Computed values

Compound  Symmetry  System  Method  Remark  Formation energy [eV]
Sn2ZnCdO6  R3  neutral Sn vacancy (site 2 of 2), 40-atom host supercell, chemical potentials taken from the elemental phases  LDA  doubtful: it includes the strain energy of another functional's geometry  10.4